Computed values

| formula | case | functional | remark | result |
|---|---|---|---|---|
| amorphous indium zinc oxide with an atomic In:Zn ratio of 1:5 | Zn atom (bonded to 4 O; 2.41 Å from the defect) at interstitial H (charge -1; as a hydroxyl; nearest metals Zn at 2.4 Å, Zn at 2.6 Å, Zn at 2.7 Å, Zn at 2.9 Å and Zn at 3.0 Å) | LAK on r²SCAN geometries | such values missed their lab check; a learned potential made the glass; it may ionize in a larger cell; metals trap two of the electrons, and in HSE06 such forms are almost never as stable as charge +1 | quadrupole coupling C_Q of ⁶⁷Zn 16.8 MHz |
| amorphous gallium zinc oxide with an atomic Ga:Zn ratio of 1:5 | Zn atom (bonded to 4 O; 2.74 Å from the defect) at an O vacancy with one H 2.4 Å away (charge -1; as H on metal; the missing O was bonded to 4 Zn; the metals nearest to the vacant site are Zn at 1.6 Å, Zn at 1.6 Å, Zn at 1.8 Å, Zn at 2.3 Å and Zn at 3.2 Å) | r2SCAN | such values missed their lab check; a learned potential made the glass; the structure isn't a minimum in HSE06; it may ionize in a larger cell; metals trap two of the electrons, and in HSE06 such forms are almost never as stable as charge +1; the sign means little, as η is near 1 | quadrupole coupling C_Q of ⁶⁷Zn 24.8 MHz; field-gradient asymmetry η 0.96 |